Calculated properties

According to r²SCAN+rVV10, a cluster of 3 Ir atoms on the bare (0001) surface of α-Al2O3 (best structure from the search, no reaction with the substrate) (remark: this method missed its lab check; the flat form isn't level) has an energy gain per atom on clustering of isolated adatoms (positive if clustering is favorable) of 2.05 eV, a single-atom removal energy, referenced to an isolated adatom on the surface of 2.97 eV, an E/atom above the bulk metal of 3.33 eV and an energy released per atom on forming the adsorbed cluster from free gas-phase atoms (positive if exothermic) of 4.25 eV.
According to rev-vdW-DF2//r²SCAN+rVV10, In(NMe2)3 adsorbed on α-cristobalite SiO2(101) with 4.9 single silanols per nm² (coverage 0.61 per nm², reacted: InC6H20N3 (with H2 from the surface, on O)) (remark: the same calculation in r2SCAN+rVV10 missed its lab check; counts from the monomer, though the vapour can be largely dimers) has an energy change on reactive adsorption of the gas-phase molecule (negative if exothermic) of -3.40 eV.
At the RPBE ΔSCF on r²SCAN+rVV10 geometries level, a C atom (in C6H13S; bonded to 3 H and C) of reacted HexSH (split into C6H13S (on Ru) and H (on Ru)) on clean (0001) surface of ruthenium (surface concentration Γ = 0.99 nm⁻²) (remark: its lab check passed, but had no case like this; other products may be lower) shows a C 1s core-level binding energy relative to EF (calibrated against one experimental peak) of 284.46 eV.
According to r²SCAN+rVV10//rev-vdW-DF2, an adlayer of CO on Si/Ti-terminated C54-TiSi2(131) (axes a < b < c) (1.11 nm² cell) (remark: not checked against measurements; lies above a mixture of thinner and denser layers in rev-vdW-DF2) has an integral adsorption energy per adsorbate at 11.8 nm⁻² (negative if bound) of -1.08 eV.
According to harmonic transition-state theory on rev-vdW-DF2, the reaction CH2CHCC* → CHCHCC* + H* on Si-terminated PtSi(011) (axes b < a < c) (remark: this method missed its lab check on barriers; the surface itself rearranges) has a lg(k_fwd/s⁻¹) at 200 °C of 3.8, a lg(k_fwd/s⁻¹) at 300 °C of 5.5 and a lg(k_fwd/s⁻¹) at 400 °C of 6.8.
At the TASK on r²SCAN geometries level, heavily doped InAs (F-43m) with 3.12% substitution of In by Si ([Si] = 5.6×10²⁰ cm⁻³) (neutral dopants in a periodic supercell, lattice constants fixed at the undoped r2SCAN+rVV10 values, without SOC) (remark: the same calculation in HSE06 missed its lab check) shows a calculated Eg(doped) − Eg(undoped), taken between host-like band edges of -0.078 eV.
According to ωB97X-D3(BJ), gaseous Sn(OH)2 (name: dihydroxotin) has a distance from the Sn centre to the nearest ligand O atom of 1.964 angstrom, a maximum centre-to-ligand Sn–O distance of 1.985 angstrom and a θ(O–Sn–O) of 92 °.
According to transition-state theory on r²SCAN+rVV10, the reaction Ru(EtCp)2 → C14H17Ru* + H* (by C-H scission, and then H2O leaves to the gas; Ru(EtCp)2 = bis(ethylcyclopentadienyl)ruthenium) at a full inhibitor layer of bis(dimethylamino)dimethylsilane (bound by SiMe2(NMe2)2 + H* → SiC4H12N* + C2H7N; 1.4 per nm²) on Cu2O(100) with 5.6 bridging OH/nm² (model of native copper oxide) (in-plane cell area 1.43 nm², pressure of the gas 10 Pa) (remark: not checked against measurements; with estimated vibrations) has an Arrhenius activation energy of the reaction from the adsorbed state at 250 °C of 1.45 eV, a log10(ν / s⁻¹) of the reaction out of the adsorbed state at 250 °C of 13.0, a log10(k/s⁻¹) from the adsorbed state at 250 °C of -1.0, a log10 kr (reverse reaction, kr in s⁻¹) at 250 °C of 10.4, an Arrhenius activation energy for product desorption into the gas phase at 250 °C of 0.62 eV and a log10(A_des / s⁻¹) for the gaseous product at 250 °C of 16.5.
According to r²SCAN+rVV10, polar orthorhombic (Pca21) ZrO2 with Sr on 3.12% of the cation sites and compensating vacancies on 1.56% of the O sites ((001) film at 0% biaxial strain, one quasi-random Zr31SrO63 cell, single domain, axis 1 the long one and 3 along the polarization as counted from fluorite) (remark: not checked against measurements) has an elastic stiffness constant C11 of 359 GPa, an elastic stiffness constant C22 of 362 GPa, an elastic stiffness constant C33 of 358 GPa, an elastic stiffness constant C23 of 119 GPa, an elastic stiffness constant C13 of 109 GPa and an elastic stiffness constant C12 of 140 GPa.
At the r²SCAN + T-matrix and Boltzmann transport level, Rh on Ga's site in wurtzite GaN in P63mc (charge +2, no free-carrier scattering, averaged over directions) (remark: this method missed its lab check on dopants that give free carriers; the defect's scattering is probably a little low) shows a lattice thermal conductivity κL (300 K, 1e17 defects/cm³) of 240 W/m-K, a lattice thermal conductivity κL (300 K, 1e18 defects/cm³) of 237 W/m-K, a κph (T = 300 K, n_def = 1 × 10¹⁹ cm⁻³) of 210 W/m-K, a κL at room temperature with 1 × 10²⁰ defects/cm³ of 129 W/m-K and a lattice part of the thermal conductivity at room temperature with 1 × 10²¹ defects per cm³ of 58.3 W/m-K.
At the transition-state theory on rev-vdW-DF2//r²SCAN+rVV10 level, phenol adsorbed on bare tungsten(110) (supercell area of 1.13 nm²) (remark: this method missed its lab check on desorption) shows a kB T² d ln k_des/dT for molecular desorption at 250 °C of 2.71 eV, a 150 °C rate constant for desorption as the intact molecule, as log10(k/s⁻¹) of -13.3, a 250 °C rate constant for desorption as the intact molecule, as log10(k/s⁻¹) of -7.1, a 350 °C rate constant for desorption as the intact molecule, as log10(k/s⁻¹) of -3.0 and a 450 °C rate constant for desorption as the intact molecule, as log10(k/s⁻¹) of 0.0.
According to PBE0-D3(BJ)//ωB97X-D3(BJ), the gas-phase abstraction Ru(PhEt)(chd) + H → Ru(cyclo[CH2CHCHCHCHCH])(PhEt) + H2 (PhEt: ethylbenzene, chd: 1,3-cyclohexadiene) (remark: the same calculation in ωB97M-V missed its lab check on activation energies) has an enthalpy of the doublet transition state relative to the separated reactants at 298 K of -2.1 kJ mol⁻¹.
At the optB88-vdW//r²SCAN+rVV10 level, the reaction BuSH → SBu* + H* (by S-H scission; BuSH = butanethiol) on aminated monoclinic HfO2(001), with 3.8 bridging NH2 and 3.8 bridging OH per nm² (1.06 nm² cell) (remark: r2SCAN+rVV10 missed its lab check on barriers; the slab has a lower form) shows a ΔE‡ (from the adsorbed state) of 0.35 eV and a ΔETS (vs. separated reactants) of -0.53 eV.
According to r²SCAN+rVV10, the polar Pca2₁ phase of ZrO2 with 6.25 cat.% Sr and compensating vacancies on 3.12% of O sites (film orientation (001), biaxial strain -2%, alloy model: one Zr30Sr2O62 SQS, domain state: single, tensor axes: 1 = long axis, 3 = P direction from the fluorite reference) has a clamped-ion elastic constant C33 of 412 GPa.
According to DFT-r2SCAN, interstitial B in C in Fd-3m (in the lowest form on its migration path) (remark: a rival form or path lies close; this method missed its lab check) has a minimum eigenvalue of the elastic dipole tensor P(q = +1), electron chemical potential at the VBM (positive for a defect that expands the host) of 15.2 eV, an intermediate principal component of the defect elastic dipole in charge state +1, Fermi energy at the valence-band maximum, positive for a defect that expands the host of 24.2 eV and a largest eigenvalue of the defect force-dipole tensor at charge +1, with the Fermi level at the valence band edge (positive when the defect expands the lattice) of 57.4 eV.
At the LAK on r²SCAN geometries level, an In atom (neighbours O at 2.13, 2.13, 2.20 and 2.30 Å; H at 1.72 Å; nearest metal Zn at 3.19 Å; 1.72 Å from the defect) at interstitial H (charge -1; as H on metal; nearest metals In at 1.7 Å, Zn at 3.0 Å, Ga at 3.2 Å, Zn at 3.4 Å and Zn at 3.5 Å) in amorphous InGaZnO4 quenched at 270 K/ps (remark: such values missed their lab check, which had only other elements; a learned potential made the glass; usually not the lowest form at this charge) shows a ¹¹⁵In NMR quadrupolar coupling parameter C_Q of -344 MHz and a ηQ of 0.84.